Simulation summary

[r2SCAN] Ba3Ga2Ge4 [C2/m]: mean Bader atomic volume of barium = 28.8 Å^3, mean Bader atomic volume of gallium = 24.5 Å^3, mean Bader atomic volume of germanium = 28.8 Å^3